Computed values

Compound	System	Method	Remark	Quadrupole coupling C_Q of ¹⁷O [MHz]
amorphous InGaZnO4 of low density (4.75 g/cm³)	O atom (bonded to 1 In and 2 Zn; 2.72 Å from the defect) at an O vacancy holding one H (charge +1; as H on metal; the missing O was bonded to 3 In; nearest metals In at 2.2 Å, In at 2.2 Å, In at 3.0 Å, Zn at 3.2 Å and In at 3.7 Å)	LAK on r2SCAN geometries	such values missed their lab check; a learned potential made the glass	5.82